Compound	Space group	System	Method	Remark	Result	measured
PbZnSeTe	R3m, No. 160	-	HSE06+D3(BJ)	-	calculated band-gap energy 1.14 eV	-
CsCl-type CsBr	Pm-3m	-	GW (G0W0@PBE)	-	calculated lowest direct bandgap 6.667 eV	band gap = 7.3 eV (CsCl type, mostly low-temperature values)
α-lithium nitride	-	(0001) in-plane biaxial strain of +1%, no out-of-plane cell relaxation	DFT (PBEsol)	without LO-TO splitting	top zone-centre optical mode 688 1/cm	-
wurtzite cadmium sulfide	P6₃mc, No. 186	uniaxial strain ∥ [112̄0]: -1%	DFT (PBEsol)	-	strain-induced change in total energy 0.445 meV per atom; σ (uniaxial, tension positive) -0.502 GPa	-